{"compound": "cleavage of CH₃CH(CH₃)NCCH₂* into CH₃C(CH₃)NCCH₂* and H* on Al/Cu-terminated η2-CuAl(001) (setting with b shortest and a longest)", "method": "rev-vdW-DF2", "remark": "this method missed its lab check", "activation energy from the adsorbed reactant [eV]": 0.94, "transition-state energy relative to the gas-phase reactant [eV]": -1.77}
{"compound": "reaction RhF6* → RhF5* + F* on Si-terminated MnP-type RhSi(011) (axes b < a < c) precovered with 10.1 F per nm²", "system": "cell cross-section 1.58 nm^2", "method": "RPBE//rev-vdW-DF2", "remark": "the surface itself rearranges; it may split as it lands; the layer has a lower arrangement that the search missed; the saddle has no imaginary mode on a rigid slab; a structure isn't fully relaxed; the layer rearranges into a higher form than its reference, and a lower one may exist; may include a further rebuilding of the surface", "activation energy from the adsorbed reactant [eV]": 0.32}
{"compound": "the reaction C6H6* → cyclo[CCHCHCHCHCH]* + H* on Ru/Si-terminated CsCl-type RuSi(110) precovered with 14.4 Si per nm²", "system": "0.97 nm² cell", "method": "optB88-vdW//rev-vdW-DF2", "remark": "the same calculation in rev-vdW-DF2 missed its lab check on clean surfaces' barriers", "activation energy from the adsorbed reactant [eV]": 1.45, "transition-state energy relative to the gas-phase reactant [eV]": 0.81}
{"compound": "bond-breaking step CH₃CH₂OH* → CH₃CH₂O* + H* on chlorine-precovered ruthenium (0001), 5.9 Cl nm⁻²", "system": "cell cross-section 1.02 nm^2", "method": "RPBE//rev-vdW-DF2", "activation energy from the adsorbed reactant [eV]": 1.09, "reverse barrier height, Eb,rev, from products at infinite separation on the surface [eV]": 0.67, "transition-state energy relative to that on the clean surface, both referenced to the gas phase [eV]": 0.08}
{"compound": "reaction Al(N(CH3)2)2(dmap)* → Al(N(CH3)2)2* + dmap* on Al-terminated NiAl(100)", "system": "dmap: 1-dimethylamino-2-propoxide", "method": "r²SCAN+rVV10//rev-vdW-DF2", "remark": "the same calculation in rev-vdW-DF2 missed its lab check", "activation energy from the adsorbed reactant [eV]": 0.49, "transition-state energy relative to the gas-phase reactant [eV]": -3.06}
{"compound": "the reaction CHC(C)OH* → CHC(C)O* + H* on Ir(100)", "method": "RPBE//rev-vdW-DF2", "activation energy from the adsorbed reactant [eV]": 1.38}
{"compound": "reaction Mo(PhEt)2* → Mo(PhEt)* + PhEt* on Mo(321) precovered with 9.0 NH per nm²", "system": "1.67 nm² cell, PhEt: ethylbenzene", "method": "rev-vdW-DF2", "remark": "this method missed its lab check on clean surfaces' barriers; the saddle has no imaginary mode on a rigid slab; the layer rearranges into a higher form than its reference, and a lower one may exist; the search may have missed a lower arrangement of the layer; getting through the layer probably has a higher barrier", "activation energy from the adsorbed reactant [eV]": 0.10, "transition-state energy relative to the gas-phase reactant [eV]": -0.60}
{"compound": "SiH₃N(CH₃)₂* → SiH₂N(CH₃)₂* + H* step on Si-terminated Mo₃Si(110) at a CO precoverage of 3.0 nm⁻²", "system": "cell cross-section 1.35 nm^2", "method": "optB88-vdW//rev-vdW-DF2", "remark": "the same calculation in rev-vdW-DF2 missed its lab check on clean surfaces' barriers", "activation energy from the adsorbed reactant [eV]": 0.13, "transition-state energy relative to the gas-phase reactant [eV]": -2.02, "transition-state energy relative to that on the clean surface, both referenced to the gas phase [eV]": -0.06}
{"compound": "Mo(PF₃)₆* → Mo(PF₃)₅* + PF₃* on silicon-terminated tetragonal MoSi₂(112) with 3.6 preadsorbed CH₃/nm²", "system": "cell cross-section 1.65 nm^2", "method": "r²SCAN+rVV10//rev-vdW-DF2", "remark": "the same calculation in rev-vdW-DF2 missed its lab check on clean surfaces' barriers; the barrier may be too high, as the path starts above the reactants' lowest state; only an estimate, as no saddle converged", "activation energy from the adsorbed reactant [eV]": 1.97, "transition-state energy relative to the gas-phase reactant [eV]": 1.31, "transition-state energy relative to that on the clean surface, both referenced to the gas phase [eV]": 0.47}
{"compound": "reaction Co(Me-amd)2* → Co(Me-amd)* + Me-amd* on Si-terminated CoSi2(111) precovered with 8.1 H per nm²", "system": "1.49 nm² cell, Me-amd: N,N'-dimethylacetamidinate", "method": "rev-vdW-DF2", "remark": "this method missed its lab check on clean surfaces' barriers; it may split as it lands; the layer has a lower arrangement that the search missed; the saddle has no imaginary mode on a rigid slab", "activation energy from the adsorbed reactant [eV]": 0.51}
{"compound": "reaction Pt(CH3)2(CO)2* → Pt(CH2)(CH3)(CO)2* + H* on Si-terminated PtSi(011) (axes b < a < c) precovered with 3.8 N(CH3)2 per nm²", "system": "cell cross-section 1.58 nm^2", "method": "r²SCAN+rVV10//rev-vdW-DF2", "remark": "the same calculation in rev-vdW-DF2 missed its lab check on clean surfaces' barriers", "activation energy from the adsorbed reactant [eV]": 1.37, "transition-state energy relative to the gas-phase reactant [eV]": 0.17, "transition-state energy relative to that on the clean surface, both referenced to the gas phase [eV]": 1.20}
{"compound": "HCOOH* dissociation to COOH* and H* on the Rh(111) surface with 1.9 preadsorbed EtCp ligands per nm²", "system": "cell cross-section 1.57 nm^2", "method": "rev-vdW-DF2", "remark": "this method missed its lab check on clean surfaces' barriers", "activation energy from the adsorbed reactant [eV]": 0.44, "reverse barrier height, Eb,rev, from products at infinite separation on the surface [eV]": 1.15}